Simulation summary

With r2SCAN, we obtain for F in an interstitial position in hexagonal Nb2Ba4O9 (P63/m, no. 176) a V(host + one F atom) − V(host) of -12.5 Å^3 and a M_tot(host cell + one F atom) − M_tot(host cell) of 1 Bohr magnetons.

Calculations on monoclinic MoGa16La7O36 (Cm, no. 8) with r2SCAN yield an atomic volume of 12.8 Å³ per atom.

With r²SCAN+rVV10, we obtain for orthorhombic Al9Ni2Mg3 (Immm, no. 71) an atomic volume of 16.4 Å³ per atom.

With HSE06, we obtain for hexagonal GeSb2Te4 (R-3m, no. 166) a calculated minimum direct energy gap of 0.66 eV and a calculated Eg (with SOC) of 0.23 eV.

With r²SCAN+rVV10, we obtain for orthorhombic HgCu2SiSeS3 (Pmn21, no. 31) a mass density of 5.59 g cm⁻³, a decomposition energy (negative if stable) of 35 meV per atom and an atomisation energy per atom of 3.67 eV atom⁻¹.

With the study of adsorption in HSE06 (starting from r²SCAN's structures), we obtain for tetragonal MnCs2Cl4(001) (I4/mmm, no. 139) an energy of adsorption of CO from the Heyd–Scuseria–Ernzerhof (HSE06) functional of -0.06 eV.

With r2SCAN, we obtain for hexagonal Pt3Ni2Sr(30-31) (P6/mmm, no. 191) an electron work function of 4.02 eV.

Calculations on hexagonal Y2CSe(20-21) (P63/mmc, no. 194) with r²SCAN+rVV10 yield a surface formation energy of 1.37 J/m^2.

Calculations on tetragonal La4SbTe7 (P-4m2, no. 115) with r2SCAN yield a K0 of 57 GPa.

With HSE06, as a correction to r²SCAN+rVV10, we obtain for rhombohedral ZnC2S2O6F6(0001) (R-3, no. 148) an E_vac − E_VBM (HSE06) of 8.93 eV and an EA (HSE06, most stable surface) of 0.79 eV.

Calculations on tetragonal AlNi8 (I4/mmm, no. 139) with r2SCAN yield a magnetic moment of 0.45 Bohr magnetons per atom.

With r2SCAN, we obtain for Ti2GeSi3 (C2221) a mass density of 4.84 g cm⁻³, a decomposition energy (negative if stable) of 65 meV per atom, an atomisation energy per atom of 5.02 eV atom⁻¹ and a DOS at the Fermi level of 0.36 per eV per atom.